(100) monoclinic InNa5S4 surface [P2_1/m, #11], slab thickness = 13.4 Å by EV93 -> ionization energy 4.0 eV
NbW8 [I4/mmm] by PBEsol -> elastic constant C33 529.6 GPa, elastic constant C44 136.3 GPa, Poisson's ratio (Hill average) 0.293, longitudinal speed of sound in a polycrystal 5.257 km/s, transverse speed of sound in a polycrystal 2.844 km/s, elastic Debye temperature 376.1 K
tetragonal AuIn2Ti [P4/mmm, #123], neutral missing Au atom (VAu), 32-atom supercell, referenced to the pure elements by r²SCAN+SOC -> formation energy 1.3 eV
rhombohedral GaInSTe [R3m, #160], sheet, N = 3 layers by HISS -> mean electron effective mass 0.20 m_e
cubic Cr4InNiSe8 [F-43m, #216], neutral missing Cr atom (VCr), 28 atoms per supercell by PBEsol+DMFT -> largest lasting moment of a d shell in the paramagnet 3.181 μB, largest instantaneous moment of a d shell 3.413 μB
L12 Rh3Zr by AM05 -> density of states within about 0.4 eV of the Fermi level 0.955 states/eV per atom
Sr2CaNAs [Imma], Bi substituting for As, 1 in 8 by r²SCAN+SOC -> substitution energy 0.5 eV
tetragonal Cr3Pd2 [I4/mmm, #139] by HSE06 (remark: doubtful: it includes the strain energy of another functional's geometry) -> formation energy 0.7 eV/atom
(100) tetragonal F3Li2Rb surface [I4/mmm, #139], slab thickness = 7.7 Å by PBEsol -> surface energy 0.4 J/m2
tetragonal Hg7STe6 [I-4m2, #119] by r²SCANh -> calculated gap between filled and empty levels 0.096 eV
rhombohedral Co3Ga3Ge [R-3m, #166] by r²SCAN+rVV10 -> density of states within about 0.4 eV of the Fermi level 0.395 states/eV per atom, spin polarisation near the Fermi level 11.43 %, largest spin moment on one atom 0.584 μB
rhombohedral BBr2KO3Zn2 [R32, #155], As dopant on an O site (AsO), 1/12 substitution by optB88-vdW -> net spin moment of the cell 1.001 μB, largest spin moment on one atom 0.313 μB
(10-10) hexagonal CoGeW surface [P-62m, #189], slab thickness = 15.6 Å by r²SCAN+rVV10 -> work function 4.5 eV
triclinic Si16Tl2W9 [P1, #1], distant dopant pair by r²SCAN -> shortest distance between the two Tl atoms 4.247 Å
(11-20) hexagonal CNTaW surface [P-6m2, #187], slab thickness = 7.3 Å by MGGAC -> work function 4.7 eV
L12 Fe3Pt [Pm-3m], Li substituting for Fe, 1 in 24 by PBEsol -> density of states within about 0.4 eV of the Fermi level 1.204 states/eV per atom, spin polarisation near the Fermi level -26.81 %, net spin moment of the cell 61.93 μB, largest spin moment on one atom 2.683 μB
(100) tetragonal AsLaPdRhSb surface [P4/nmm, #129], slab thickness = 8.9 Å by r²SCAN -> work function 4.1 eV
β-W-type InNb3 by r²SCAN -> lattice constant a 5.309 Å; vs observed: a = 5.303 Å (A15, high-pressure synthesised)
Sr2VN3 [C2/c], Ti substituting for V, 1 in 4 by r²SCAN+D3(BJ)-ATM (remark: doubtful: it includes the strain energy of another functional's geometry) -> substitution energy 1.2 eV
tetragonal Cd5OS4 [I-4m2, #119] by PBEsol -> elastic constant C13 61.26 GPa, elastic constant C33 70.77 GPa, elastic constant C44 23.01 GPa, Poisson's ratio (Hill average) 0.387, longitudinal speed of sound in a polycrystal 4.159 km/s, transverse speed of sound in a polycrystal 1.785 km/s
Sc2CuGe2 [C2/m], (010) surface, 8.1 Å film by MACE-MPA-0 (machine-learned potential) -> surface energy 1.4 J/m2
tetragonal Cu2NiZn3 [P4/mmm, #123] by MS1 -> density of states within about 0.2 eV of the Fermi level 0.337 states/eV per atom
tetragonal Au8Ti [I4/mmm, #139], neutral missing Au atom (VAu) (next to 11 Au and 1 Ti), in the gold-rich limit, using a cell of 27 atoms by PET-OMat-S (machine-learned potential) -> formation energy 0.5 eV
(110) tetragonal IrPtSc2 surface [P4/mmm, #123], slab thickness = 6.8 Å by r²SCAN+SOC (remark: doubtful) -> density of states within about 0.2 eV of the Fermi level 0.603 states/eV per atom
trigonal HfOZr [P3m1, #156] by SevenNet-0 (machine-learned potential) -> bulk modulus 250 GPa
ZrFeNi4 [F-43m], Pt substituting for Ni, 1 in 16 by AM05 -> density of states within about 0.4 eV of the Fermi level 1.141 states/eV per atom, spin polarisation near the Fermi level -57.37 %, net spin moment of the cell 15 μB, largest spin moment on one atom 2.835 μB
HfS2Se2V, neutral missing S atom (Va_S) (next to 1 Hf and 2 V) in a sheet, 36 atoms per supercell by LDA (remark: doubtful) -> work function 5.5 eV
cubic Fe3Mn5Nb8 [Pm-3m, #221] by LDA -> net magnetic moment 0.1 μB/atom
tetragonal AgPt2Sc [I4/mmm, #139], Hf dopant on a Sc site (HfSc), 1/8 substitution by r²SCAN -> lattice constant a 4.120 Å, lattice constant c 7.771 Å, mean distance from the doped site to its 12 nearest neighbours 2.857 Å, change in volume per atom 0.113 %
Hf2Ta3 [C2/m] by PBEsol -> density of states within about 0.2 eV of the Fermi level 1.269 states/eV per atom, shear modulus (Hill average) 41.58 GPa, Young's modulus (Hill average) 114.6 GPa, Poisson's ratio (Hill average) 0.378, longitudinal speed of sound in a polycrystal 3.675 km/s, transverse speed of sound in a polycrystal 1.627 km/s
monoclinic AlFe5 [C2/m, #12] by PBEsol -> density of states within about 0.4 eV of the Fermi level 0.979 states/eV per atom, spin polarisation near the Fermi level -10.65 %, largest spin moment on one atom 2.219 μB
M'-type LuO4Ta, Y dopant on a Lu site (YLu), 1/4 substitution by PET-OMat-S (machine-learned potential) -> substitution energy 0.2 eV